Calculated properties

scalar-relativistic r2SCAN predicts that an isolated pair of neutral He and As atoms (lowest electronic state found, the interaction energy over the bare nuclei's repulsion) (remark: not checked against measurements) has a V(r)/[Z₁Z₂e²/(4πε₀r)] at a separation of 0.7 Å of 0.0417, a V(r)/[Z₁Z₂e²/(4πε₀r)] at a separation of 0.8 Å of 0.0289, a V(r)/[Z₁Z₂e²/(4πε₀r)] at a separation of 0.9 Å of 0.0201, a V(r)/[Z₁Z₂e²/(4πε₀r)] at a separation of 1 Å of 0.0141, a V(r)/[Z₁Z₂e²/(4πε₀r)] at a separation of 1.1 Å of 0.0102 and a V(r)/[Z₁Z₂e²/(4πε₀r)] at a separation of 1.2 Å of 0.00771.

scalar-relativistic r2SCAN predicts that an isolated neutral C–V atom pair (lowest-lying state found, rV(r)/(Z_1Z_2) in atomic units) (remark: not checked against measurements; r2SCAN's free V atom has a configuration that isn't the lowest in CCSD(T)) has a V(r)/[Z₁Z₂e²/(4πε₀r)] at a separation of 1.2 Å of 0.000917, a V(r)/[Z₁Z₂e²/(4πε₀r)] at a separation of 1.3 Å of -0.000907 and a V(r)/[Z₁Z₂e²/(4πε₀r)] at a separation of 1.4 Å of -0.00209.

scalar-relativistic r2SCAN predicts that an isolated neutral P–Br atom pair (lowest-lying state found, rV(r)/(Z_1Z_2) in atomic units) (remark: not checked against measurements) has a V(r)/[Z₁Z₂e²/(4πε₀r)] at a separation of 1.1 Å of 0.00962, a V(r)/[Z₁Z₂e²/(4πε₀r)] at a separation of 1.2 Å of 0.00677, a V(r)/[Z₁Z₂e²/(4πε₀r)] at a separation of 1.3 Å of 0.00456, a V(r)/[Z₁Z₂e²/(4πε₀r)] at a separation of 1.4 Å of 0.00290, a V(r)/[Z₁Z₂e²/(4πε₀r)] at a separation of 1.5 Å of 0.00168 and a V(r)/[Z₁Z₂e²/(4πε₀r)] at a separation of 1.6 Å of 0.000795.

scalar-relativistic r2SCAN gives an isolated pair of neutral S and Kr atoms (lowest electronic state found, the interaction energy over the bare nuclei's repulsion) (remark: not checked against measurements) a V(r)/[Z₁Z₂e²/(4πε₀r)] at a separation of 3 Å of 2.57e-05 and a V(r)/[Z₁Z₂e²/(4πε₀r)] at a separation of 3.25 Å of 2.74e-06.